[CHGNet 0.3.0+D3(BJ) (machine-learned potential)] monoclinic LiSO₃F (C2/m): lowest ω_opt(Γ) (< 0 if imaginary) = 42.75 cm⁻¹
[MEAM (force field)] L12-ordered Fe₃Pt, biaxially strained by -1.5% in the (111) plane: lowest ω_opt(Γ) (< 0 if imaginary) = 144.8 cm⁻¹
[hybrid DFT (HSE06)] orthorhombic Cs₂GeP₂ (Ibam): lowest ω_opt(Γ) (< 0 if imaginary) = 35.96 cm⁻¹
[DFT (r2SCAN)] orthorhombic NiGe (Pmmn), fixed NiSi cell: lowest ω_opt(Γ) (< 0 if imaginary) = 147.0 cm⁻¹
[DFT-PBEsol] BaCaIr2N2 (P-4m2): lowest ω_opt(Γ) (< 0 if imaginary) = 65.86 cm⁻¹, basal-plane resistivity due to electron-phonon scattering at 300 K = 4.002 μΩ·cm, electron-phonon coupling constant λ = 0.161
[SevenNet-l3i5 (machine-learned potential)] orthorhombic La₂InGa₃Al₄ (Amm2), +1.6% axial strain in the [001] direction: lowest ω_opt(Γ) (< 0 if imaginary) = 42.90 cm⁻¹
[r2SCAN+D3(BJ)-ATM] rhombohedral FrYSe₂ (R3̄m): lowest ω_opt(Γ) (< 0 if imaginary) = 49.01 cm⁻¹, direction-averaged optical dielectric constant = 5.195, direction-averaged n(0) = 2.279, ne − no = -0.118
[DFT-PBEsol] rhombohedral GaAlO₃ (R3̄): lowest ω_opt(Γ) (< 0 if imaginary) = 177.4 cm⁻¹, average lattice thermal conductivity at 300 K = 15.28 W m⁻¹ K⁻¹, κ_lat ⊥ c at 300 K = 14.62 W m⁻¹ K⁻¹, c-axis phonon thermal conductivity κph at T = 300 K = 16.62 W m⁻¹ K⁻¹, κl,avg (300 K, no isotope scattering) = 15.40 W m⁻¹ K⁻¹
[SevenNet-l3i5 (machine-learned potential)] tetragonal TaCo₂Cu (P4/mmm): lowest ω_opt(Γ) (< 0 if imaginary) = 110.1 cm⁻¹
[EAM (force field)] monoclinic TiTa₄Mo (C2/m), +0.75% axial strain in the [100] direction: lowest ω_opt(Γ) (< 0 if imaginary) = 81.05 cm⁻¹
[DFT (r2SCAN)] Rb2CdZrO4 (I-4), on the lattice of K2CdZrO4: lowest ω_opt(Γ) (< 0 if imaginary) = 77.91 cm⁻¹
[DFT (r2SCAN)] monoclinic Mo₃Ag (P2/m): lowest ω_opt(Γ) (< 0 if imaginary) = 52.44 cm⁻¹
[DFT-PBEsol] YNi2Si2 (I4/mmm): lowest ω_opt(Γ) (< 0 if imaginary) = 140.8 cm⁻¹
[SevenNet-0+D3(BJ) (machine-learned potential)] monoclinic TaNbO₂Br₄I₂ (Cm), -0.8% axial strain in the [001] direction: lowest ω_opt(Γ) (< 0 if imaginary) = -110.2 cm⁻¹
[hybrid DFT (HSE06)] cubic VMo (Fd3̄m): lowest ω_opt(Γ) (< 0 if imaginary) = 241.3 cm⁻¹
[hybrid DFT (HSE06)] tetragonal Fe₂Co (I4/mmm), P = 12 GPa: lowest ω_opt(Γ) (< 0 if imaginary) = 272.3 cm⁻¹
[DFT (r2SCAN)] Zr2Co (I4/mmm), on the lattice of Ti2Co: lowest ω_opt(Γ) (< 0 if imaginary) = 178.7 cm⁻¹
[hybrid DFT (HSE06)] cubic MoZn₄ (Im3̄m) (remark: doubtful): lowest ω_opt(Γ) (< 0 if imaginary) = 35.99 cm⁻¹
[DFT-PBEsol] tetragonal LuCoIrGe₂ (I4̄m2), biaxially strained by -1.5% in the (001) plane: lowest ω_opt(Γ) (< 0 if imaginary) = 96.05 cm⁻¹
[PET-OMat-S (machine-learned potential)] MnSn (P6/mmm): lowest ω_opt(Γ) (< 0 if imaginary) = 113.8 cm⁻¹
[hybrid DFT (HSE06)] Heusler TiNi2Ga (Fm-3m): lowest ω_opt(Γ) (< 0 if imaginary) = 92.68 cm⁻¹
[DFT-PBEsol] orthorhombic NbWAlCu (Pmm2): lowest ω_opt(Γ) (< 0 if imaginary) = -96.91 cm⁻¹
[LDA+U] tetragonal Mg₂CdZnTe₄ (P4̄m2), (110) in-plane biaxial strain of +3%, no out-of-plane cell relaxation: lowest ω_opt(Γ) (< 0 if imaginary) = 35.26 cm⁻¹
[rVV10] monoclinic CaN₂Cl₂ (C2/m): lowest ω_opt(Γ) (< 0 if imaginary) = 34.96 cm⁻¹